DFT results

monoclinic HfO₂, nitrogen dopant on an oxygen site complexed with a tin dopant on a hafnium site, charge 0, spin 1/2, on the O site with 3 Hf at a mean 2.08 Å, about C1 symmetry, nucleus: N with 1 Sn at 2.06 Å and 2 Hf at 2.16 to 2.19 Å, part of the defect and with the most spin by r²SCAN on HSE06 geometries (remark: this charge is never the stable one) → ¹⁴N NQCC 5.56 MHz, Voronoi spin population of the atom 0.869 electrons
zinc-blende CdS, strontium dopant on a cadmium site by r²SCAN with HSE06 band edges → only stable charge state q 0.00 e
amorphous In-Ga-Zn oxide (In:Ga:Zn = 3:2:1), H atom (neighbours Ga at 1.57 Å (which has 3 O), Zn at 1.82 Å (4 O); nearest O at 2.29 and 2.56 Å) at interstitial H (charge -1; as H on metal; nearest metals Ga at 1.6 Å, Zn at 1.8 Å, Ga at 2.9 Å, Ga at 3.2 Å and In at 3.4 Å) by HSE06 on r²SCAN geometries (remark: such values missed their lab check, which had only other elements; a learned potential made the glass; usually not the lowest form at this charge) → C_Q(²H) 0.079 MHz, EFG asymmetry parameter η 0.32
ligand redistribution Co(CH₂CHCH₂)(CO)₃(g) + Al(C₂H₅)₃(g) → Co(C₂H₅)(CO)₃(g) + Al(CH₂CHCH₂)(C₂H₅)₂(g) by ωB97X-D3(BJ) → R_Co–C (reacting bond in reactant 1) 1.99 angstrom, Mayer bond order (MBO) of the reactive Co–C bond in the first reactant 1.93, Hirshfeld charge of Co in the first reactant -0.02 e, Al–C interatomic distance for the bond undergoing reaction in the second reactant 1.96 angstrom, Al-C Mayer BO (reacting bond, reactant 2) 1.03, q_Hirshfeld(Al) in reactant 2 0.57 e